Calculated properties

compound  system  functional  remark  result
Si dangling bond (backed by one Ge, one O and one Si) with added O near the interface of HfO2/SiO2 on Si0.75Ge0.25(001) strained to Si  0.6 Å below interface 1 on the Si0.75Ge0.25 side, top SiO2/Si0.75Ge0.25(001) interface  HISS  one site in one model; one charge is only metastable; a lower structure may be missing; the passivant also bonds to other atoms; the same calculation in HSE06 missed its lab check  thermodynamic charge-state transition energy (0/-1) from the valence band top of Si0.75Ge0.25 -0.29 eV
interstitial hydrogen near the interface of a pseudomorphic Si0.75Ge0.25 layer on Si(001)  1.3 Å into the Si from interface 1, bonded to 2 Si at charge +1, bonded to 1 Si at charge -1  TASK  one site in one model; the same calculation in HSE06 missed its lab check  thermodynamic charge-state transition energy (+1/-1) from the valence band top of Si0.75Ge0.25 0.40 eV
O vacancy near the interface of SiO2 on Si-strained Si0.75Ge0.25(001)  a-SiO2 side, 0.7 Å from interface 2, site with 2 Si nearest neighbors  hybrid DFT (HSE06)  one site in one model; one charge is only metastable; this method missed its lab check  thermodynamic charge-state transition energy (+2/+1) from the valence band top of Si0.75Ge0.25 -0.24 eV; E_C − E_t (+2/+1, Si0.75Ge0.25) 1.16 eV; E_t − E_v (+2/+1), a-SiO2 4.10 eV; conduction band minimum of amorphous SiO2 minus the (+2/+1) charge transition level 3.37 eV; thermodynamic charge-state transition energy (+2/0) from the valence band top of Si0.75Ge0.25 -0.99 eV; E_C − E_t (+2/0, Si0.75Ge0.25) 1.91 eV